First-principles data

compound	system	theory	remark	nearest surface Ta distance from adsorbate Si [angstrom]	minimum Si-Si bond length between adsorbate and surface [angstrom]	longest Cl-Si bond length in the adsorbate [angstrom]	Si–H bond length in the adsorbate [angstrom]
SiHCl2 adsorbed on Si-terminated TaSi2(10-12) precovered with 3.9 N(CH3)2 per nm²	1.53 nm² cell	rev-vdW-DF2	the layer rearranges into a higher form than its reference, and a lower one may exist	2.62	2.89	2.17	1.50